r²SCAN+rVV10 gives trigonal Ni₂In₃(0001) on top of tetragonal MoSi₂(110) an ideal work of separation (W_sep) of 2.14 J m⁻², a shortest nearest-neighbour distance across the interface of 2.59 Å and a contact potential difference Φ(Ni₂In₃) − Φ(MoSi₂) of 0.185 eV.
r²SCAN+rVV10 predicts that body-centered cubic Nb(100) on top of orthorhombic Si₂N₂O(010), lattice match 4 (remark: this method failed a lab check: work of separation) has an ideal work of separation (W_sep) of 2.92 J m⁻².
r²SCAN+rVV10 gives tetragonal Pd₄S(001) on top of monoclinic HfZrO₄(001) [ferroelectric hafnia (100)] (remark: this method failed a lab check: work of separation) an ideal work of separation (W_sep) of 1.39 J m⁻².
r²SCAN+rVV10 predicts that Fm-3m K2PtCl6(110) on Fd-3m Si(110), fit 2 has an ideal work of separation (W_sep) of 0.804 J m⁻², a shortest nearest-neighbour distance across the interface of 2.13 Å and an interfacial dipole energy of 0.816 eV.
r²SCAN+rVV10 predicts that cubic ZrMo₂(100) on top of hexagonal Hf₅Al₃N(10-10) has an ideal work of separation (W_sep) of 4.17 J m⁻², a shortest nearest-neighbour distance across the interface of 2.52 Å and a contact potential difference Φ(ZrMo₂) − Φ(Hf₅Al₃N) of -0.791 eV.
r²SCAN+rVV10 predicts that TiSi₂(001) [Fddd] on top of cubic TaN(100), lattice match 2 has an ideal work of separation (W_sep) of 2.63 J m⁻², a shortest nearest-neighbour distance across the interface of 2.12 Å and a contact potential difference Φ(TiSi₂) − Φ(TaN) of 0.571 eV.
r²SCAN+rVV10 gives CrSi2-type NbGe₂(0001) on top of cubic Pd₃Sn(111) an ideal work of separation (W_sep) of 2.86 J m⁻², a shortest nearest-neighbour distance across the interface of 2.45 Å and a contact potential difference Φ(NbGe₂) − Φ(Pd₃Sn) of -0.469 eV.
r²SCAN+rVV10 gives tetragonal TaO₂(100) on top of stannite-type Cu₂CdSnTe₄(101) (remark: this method failed a lab check: work of separation) an ideal work of separation (W_sep) of 0.664 J m⁻².